hexagonal NbN (P6_3/mmc) (using the HfN cell parameters) was studied in SCAN, where its electronic density of states near the Fermi level (within about 0.2 eV) equals 0.259 states/eV per atom.
HgSbO2 (R-3m) was studied in PBE, where its electronic density of states near the Fermi level (within about 0.2 eV) equals 0.555 states/eV per atom and its ⟨v_F⟩ equals 2.495 10⁵ m/s.
InGaAl2Se6 (P-3m1) was studied in PBEsol+D3(BJ), where its electronic density of states near the Fermi level (within about 0.2 eV) equals 0.349 states/eV per atom.
Within SCAN, orthorhombic AuTe2I (Pmma) ((010) in-plane biaxial strain of -1.5%) (remark: doubtful) is found to have an electronic density of states near the Fermi level (within about 0.2 eV) of 0.096 states/eV per atom.
Within LDA, hexagonal FeCo2Pd (P-6m2) is found to have an electronic density of states near the Fermi level (within about 0.2 eV) of 1.244 states/eV per atom, a ⟨v_F⟩ of 2.252 10⁵ m/s, a spin polarisation in the vicinity of the Fermi level of -64.39 % and a highest spin magnetic moment among all atomic sites of 2.396 μ_B.
ZrWSiN (R3m) was studied in revPBE, where its electronic density of states near the Fermi level (within about 0.2 eV) equals 0.610 states/eV per atom and its ⟨v_F⟩ equals 3.555 10⁵ m/s.
Within WC, orthorhombic PtPdGeSi (Pmn2_1) is found to have an electronic density of states near the Fermi level (within about 0.2 eV) of 0.246 states/eV per atom.
hexagonal SiC (P-6m2) was studied in RPBE, where its electronic density of states near the Fermi level (within about 0.2 eV) equals 0.288 states/eV per atom, its ⟨v_F⟩ equals 10.86 10⁵ m/s and its relative energy vs. the Cm polymorph equals 567.3 meV per atom.
Within PBE, monoclinic Ti3Mo4 (C2/m) is found to have an electronic density of states near the Fermi level (within about 0.2 eV) of 1.136 states/eV per atom.
Within LDA, trigonal Ge2SbGaTe5 (P3m1) ((0001) in-plane biaxial strain of +0.75%) is found to have an electronic density of states near the Fermi level (within about 0.2 eV) of 0.271 states/eV per atom.
orthorhombic HfVSi4 (Amm2) (pressure: 20 GPa) was studied in PBEsol, where its electronic density of states near the Fermi level (within about 0.2 eV) equals 0.509 states/eV per atom.
tetragonal PtOS (P4/nmm) (using the ZrOS cell parameters) was studied in PBEsol, where its electronic density of states near the Fermi level (within about 0.2 eV) equals 0.625 states/eV per atom.